Formula  Space group  System  Theory  Remark  Result
wurtzite GaN  P63mc  Al on Ga's site next to Be on Ga's site, charge -1, atom: N with 1 Be at 1.85 Å, 1 Al at 1.88 Å and 2 Ga at 1.93 Å, 1.9 Å from the defect  PBEsol ΔSCF on r2SCAN geometries  such values missed their lab check  N 1s core-level shift relative to the perfect crystal -0.92 eV
p(2×2)-O/Ir(111) (0.25 ML, fcc hollow)  -  N atom (in C10H28N5Ta; bonded to H, 2 C and Ta) of reacted Ta(NMe2)5 (split into C10H28N5Ta (on Ir and O) and 2 × H (on Ir)), 0.98 nm⁻² coverage  RPBE ΔSCF on r2SCAN+rVV10 geometries  not checked against measurements; other products may be lower  core-level N 1s binding-energy shift (relative to N bonded to 2 C and Ta in gaseous Ta(NMe2)5, a mean over 5 such atoms, after adding the adsorbate-free surface's work function) 2.09 eV
a-HfO$_2$ (6.7 OH/nm²)  -  N atom (bonded to 2 C and Mo, and to Hf of the surface) of intact adsorbed Mo(NMe2)4, 0.84 nm⁻² coverage  HSE06 ΔSCF on r2SCAN+rVV10 geometries  not checked against measurements; one small patch, and a learned potential made the glass; a lower magnetic state wasn't used; at best metastable, as a reacted form is lower  core-level N 1s binding-energy shift relative to N bonded to 2 C and Mo in gaseous Mo(NMe2)4 -0.84 eV
Si$_4$O$_5$N$_2$ on (001) silicon  -  N atom (bonded to 3 Si at 1.74 to 1.87 Å; 2.6 Å from the defect's centre; 1.9 Å into the amorphous Si4O5N2 from the interface) at a Si dangling bond (backed by three Si, a centre of the Pb family) with added OH (charge 0; 0.7 Å into the Si from the interface) in a stack  PBEsol ΔSCF on HSE06 geometries  atoms' shifts narrowly missed their lab check; one small model of the interface  N 1s core-level shift (CLS) referenced to the same atom in the defect-free cell 0.19 eV; initial-state N 1s binding energy shift relative to the same atom in the defect-free structure 0.28 eV; final-state relaxation contribution to the N 1s BE shift vs. the same atom with no defect -0.09 eV
epitaxial Al$_{0.25}$Ga$_{0.75}$N on GaN(0001) with no misfit strain relaxation  -  N atom (bonded to 1 H at 1.01 Å, 1 Al at 1.91 Å and 2 Ga at 1.97 Å; bonded to the added H; 1.3 Å into the Al0.25Ga0.75N from the interface at the N face (000-1) of GaN) at interstitial H (charge +1; 2.3 Å into the Al0.25Ga0.75N from the interface at the N face (000-1) of GaN) in a stack  HSE06 ΔSCF  atoms' shifts narrowly missed their lab check; one small model of the interface; the alloy is an ordered stand-in; includes this model's interface dipole  N 1s binding energy shift referenced to the average in the interior of defect-free GaN 1.21 eV
amorphous Si3N4 with 4.3 NH2 and 4.3 NH per nm²  -  N atom (in a molecule with no bond to the surface; bonded to 2 H and C; accepting an H bond from N, donating 2 H bonds to N) of intact adsorbed aniline, coverage 0.86 per nm²  PBEsol ΔSCF on r2SCAN+rVV10 geometries  not checked against measurements; one small patch, and a learned potential made the glass; the surface is metastable, as it has a lower form  N 1s XPS chemical shift vs. N bonded to 2 H and C in gas-phase aniline (C6H5NH2) -2.49 eV
Al2O3 on Al0.25Ga0.75N(0001)  -  N atom (bonded to 1 H at 1.01 Å, 1 Al at 1.90 Å and 2 Ga at 1.97 Å; bonded to the added H; 6.4 Å into the Al0.25Ga0.75N from the interface at the N face (000-1) of Al0.25Ga0.75N) at interstitial H (charge +1; 5.4 Å into the Al0.25Ga0.75N from the interface at the N face (000-1) of Al0.25Ga0.75N) in a stack  HSE06 ΔSCF  atoms' shifts narrowly missed their lab check; one small model of the interface; the glass has partly ordered  N 1s core-level shift (CLS) referenced to the same atom in the defect-free cell 1.38 eV
SiO$_2$(101) (α-cristobalite, single SiOH: 4.9 nm⁻²)  -  N atom (in C6H19N3OTa; bonded to 2 C and Ta; N-C 1.46 Å, N-Ta 1.98 Å; one of 2 alike) of the adsorbed product of the step O-Ta(NMe2)4* + H2O → O-Ta(NMe2)3(OH)* + HNMe2 (earlier: Ta(NMe2)5 binds at O-H and loses NMe2 as HNMe2), 0.61 nm⁻² coverage  r2SCAN ΔSCF on r2SCAN+rVV10 geometries  not checked against measurements; the product may have lower forms  ΔBE(N 1s) referenced to N with 2 C neighbors and one Ta neighbor in gaseous Ta(NMe2)5, 5-atom average 1.15 eV; initial-state N 1s binding energy shift vs. N bonded to 2 C and Ta in gas-phase Ta(NMe2)5, mean of 5 such atoms 1.60 eV; final-state (screening) part of the N 1s shift relative to N bonded to 2 C and Ta in gaseous Ta(NMe2)5, a mean over 5 such atoms -0.45 eV